DFT results

Within AM05, a Cl_Se center in Au3VSe4 (space group P-43m) (1 in 16) is found to have a calculated widest gap near the Fermi level of 0.247 eV and a calculated gap between filled and empty levels of 0.000 eV.

Ca4BiTe2I (space group I4/mmm) was studied in MS-B86bl, where its calculated widest gap near the Fermi level equals 1.131 eV and its calculated gap between filled and empty levels equals 1.131 eV.

An O_N center in Ca2BeN2 (space group I4/mmm) (1 in 10) was studied in AM05, where its calculated widest gap near the Fermi level equals 0.884 eV and its calculated gap between filled and empty levels equals 0.000 eV.

YSc2In3N6 (space group Cm) was studied in r2SCAN meta-GGA, where its calculated widest gap near the Fermi level equals 1.499 eV and its calculated gap between filled and empty levels equals 1.499 eV.

A V_Zr^{0} center (site 2 of 2) in Zr2TiSiO8 (space group Cmm2) (48-atom cell) was studied in RS-DDH, where its calculated widest gap near the Fermi level equals 1.530 eV, its calculated gap between filled and empty levels equals 0.964 eV, its net spin moment of the cell equals 2 μB and its largest spin moment on one atom equals 0.739 μB.

A V_Cd^{0} center (site 1 of 2) in YCd2BiO6 (space group R3) (40-atom cell) was studied in DFT (PBEsol), where its calculated widest gap near the Fermi level equals 1.154 eV and its calculated gap between filled and empty levels equals 0.000 eV.

In experiments on undoped BaMoO4 (scheelite, I41/a), the optical gap is 4.3 eV (powder, solid-state synthesis at 900 C, crystallite size 154 nm, UV-Vis absorption). Within B3LYP, a Si_Mo center in barium molybdate (BaMoO4) (space group C2/c) (1 in 4) is found to have a calculated widest gap near the Fermi level of 3.127 eV, a calculated gap between filled and empty levels of 2.305 eV, a net spin moment of the cell of 2 μB and a largest spin moment on one atom of 0.470 μB.

An Al_N^{0} center (site 2 of 4) in Y6ScAlN8 (space group R-3m) (48-atom cell) was studied in HSE06 hybrid DFT (remark: doubtful: the moment doesn't fit the electron count, so bands are partly filled on this k-mesh), where its calculated widest gap near the Fermi level equals 0.397 eV, its calculated gap between filled and empty levels equals 0.000 eV, its net spin moment of the cell equals 2.5 μB and its largest spin moment on one atom equals 0.773 μB.

Li2Mg2BiAs (space group P-4m2) was studied in DFT-LDA, where its calculated widest gap near the Fermi level equals 0.541 eV and its calculated gap between filled and empty levels equals 0.541 eV.

Within sX-LDA, Al3B5N5P3 (space group P1) is found to have a calculated widest gap near the Fermi level of 1.207 eV and a calculated gap between filled and empty levels of 1.207 eV.

Within HSE06 hybrid DFT, CsRbAuP (space group P21/m) is found to have a calculated widest gap near the Fermi level of 1.357 eV and a calculated gap between filled and empty levels of 1.357 eV.

Cs4LiNi5S8 (space group P1) (middle pair) was studied in HISS (remark: doubtful), where its calculated widest gap near the Fermi level equals 1.874 eV.

Within LC-ωPBE, a Ti_Rh center in Rb3RhF6 (space group P-1) (1 in 4) is found to have a calculated widest gap near the Fermi level of 8.453 eV, a calculated gap between filled and empty levels of 8.453 eV, a net spin moment of the cell of 1 μB and a largest spin moment on one atom of 0.764 μB.

An Y_La center in LaH2I (space group P-3m1) (5.56% Y) was studied in DD-r2SCANH, where its calculated widest gap near the Fermi level equals 3.612 eV and its calculated gap between filled and empty levels equals 3.612 eV.

Cs3RbTe2 (space group P-4m2) was studied in r2SCAN+rVV10, where its calculated widest gap near the Fermi level equals 1.983 eV and its calculated gap between filled and empty levels equals 1.983 eV.

In the lab, undoped YCuOSe (P4/nmm) shows an optical gap of 2.58 eV (polycrystal, bulk). Within optB86b-vdW, a Pd_Cu center in YCuOSe (space group P4/nmm) (1 in 8) is found to have a calculated widest gap near the Fermi level of 1.099 eV and a calculated gap between filled and empty levels of 0.000 eV.

A V_Pb^{0} center (site 2 of 2) in Pb3Sn2S5 (space group Immm) (30-atom cell) was studied in CAM-B3LYP, where its calculated widest gap near the Fermi level equals 3.523 eV and its calculated gap between filled and empty levels equals 3.523 eV.

Within HSE06 hybrid DFT, a two-dimensional (2D) nanosheet of hafnium diselenide (HfSe2) is found to have a calculated widest gap near the Fermi level of 1.396 eV and a calculated gap between filled and empty levels of 1.396 eV.

Zn3Sn2O7 (space group Cmc21) was studied in N12, where its calculated widest gap near the Fermi level equals 1.553 eV and its calculated gap between filled and empty levels equals 1.553 eV.

Ge2STe (space group Cc) was studied in HSE06 hybrid DFT, where its calculated widest gap near the Fermi level equals 0.726 eV and its calculated gap between filled and empty levels equals 0.726 eV.

A Ge_Sn center in Pb2SnBr6 (space group R-3m) (1 in 4) was studied in HSE06 hybrid DFT, where its calculated widest gap near the Fermi level equals 2.897 eV and its calculated gap between filled and empty levels equals 2.897 eV.

Within r2SCAN meta-GGA, Fe substituting for Co in CoC4N6 (space group Pnnm) (1 in 4) (remark: doubtful: the cells may be in different spin or electronic states, so their differences needn't come from the stated change) is found to have a calculated widest gap near the Fermi level of 0.482 eV and a calculated gap between filled and empty levels of 0.482 eV.

A V_Fr^{0} center in FrInO2 (space group I-42d) (32-atom cell) was studied in r2SCAN+D3(BJ), where its calculated widest gap near the Fermi level equals 2.206 eV and its calculated gap between filled and empty levels equals 0.000 eV.

Within HSE06 hybrid DFT, a V_Ge^{0} center in Sr3GeSe4 (space group Pmn21) (32-atom cell) (remark: doubtful: the cell, or its vacuum, may be too small for this result) is found to have a calculated widest gap near the Fermi level of 1.072 eV and a calculated gap between filled and empty levels of 1.072 eV.